Crystal	Space group	Case	Functional	Remark	Result	expt.
hexagonal SrPt$_{3}$Ag$_{2}$	P6/mmm	-	DFT (r2SCAN)	-	magnetic moment 0.00 μB per atom	-
tetragonal ordered AlSb$_{0.5}$As$_{0.5}$	P-4m2	start: r²SCAN	G₀W₀@r2SCAN	-	least direct gap by G0W0 from r2SCAN 1.63 eV; excess of the least direct gap over the band gap by G0W0 from r2SCAN 0.00 eV	-
orthorhombic Sr$_{2}$Ga	Pnma	-	r2SCAN+rVV10	-	barrier to sliding 6.45 meV/Å²; barrier to sliding, at the harder gap if there are two 6.45 meV/Å²	-
Y3AgN	No. 63	-	DFT (r2SCAN)	the magnetic order is undecided	largest atomic moment 0.16 μB; magnetisation 0.14 T; size of the spin polarisation at Fermi level 15 %	-
monoclinic Ti$_{2}$NbC$_{2}$	C2/c	-	DFT (r2SCAN)	-	formation energy -0.78 eV per atom	-
Sc2Cu3	Cmcm	(010) surface, sites: 1	RPA, on RPBE's structures	-	adsorption energy of Cl in the RPA -2.76 eV; adsorption energy of OH in the RPA -2.38 eV; adsorption energy of Cl less that of OH in the RPA -0.37 eV	-
hexagonal BaAgZn	P-6m2	(10-12) face	DFT (r2SCAN)	-	surface energy 0.62 J/m²	-
tetragonal ScAsS	P4/nmm	-	DFT (r2SCAN)	-	density 4.62 g/cm³; energy above competing phases 59 meV/atom; cohesive energy 4.80 eV/atom; states at Fermi level 0.08 per eV per atom	-
rhombohedral Lu$_{6}$WO$_{12}$	R-3	-	DFT (r2SCAN)	-	computed band gap 3.06 eV	-
cobalt ludwigite (Co$_{3}$O$_{2}$(BO$_{3}$))	-	-	r2SCAN+U	-	density 5.36 g/cm³; energy above competing phases 27 meV/atom	-
monoclinic LiSr$_{2}$Ge$_{2}$	C2/m	-	DFT (r2SCAN)	-	volume 26.4 Å³ per atom	-
triclinic Mg$_{16}$Zn$_{8}$TeSe$_{15}$S$_{8}$	P1	-	r2SCANh	-	computed band gap 3.63 eV	-
monoclinic La$_{2}$C$_{2}$S	C2/c	-	DFT (r2SCAN)	-	shear modulus 42 GPa; Young's modulus 107 GPa	-
monoclinic TiTaMo	C2/m	(31-1) face	r2SCAN+rVV10	-	surface energy 2.97 J/m²	-
orthorhombic NbCoRu	Imma	-	DFT (r2SCAN)	-	volume 14.2 Å³ per atom	-
wurtzite CdTe	-	-	DFT (r2SCAN)	-	formation energy -0.57 eV per atom	CdTe (zincblende, F-43m): formation enthalpy = -22.1 kcal/mol